- V_O in a TiN(111)/m-HfO₂(001)/TiN(111) stack, 2.1 Å from the electrode's outer plane at interface 1, at a site bonded to 2 Hf + 1 Ti, 6.3×10¹³ per cm²: LAK (remark: one site in one model) number of Bader electrons that the electrode gains from the defect -0.21
- N on O's site in a stack of orthorhombic Hf0.5Zr0.5O2 between TiN(111) electrodes with 5.6 more O per nm², 1.3 Å from the electrode's outer plane at interface 2, at a site bonded to 3 Ti + 1 Zr, 6.3×10¹³ per cm²: LAK (remark: one site in one model) number of Bader electrons that the electrode gains from the defect -0.36, Bader charge of the N atom -1.79 e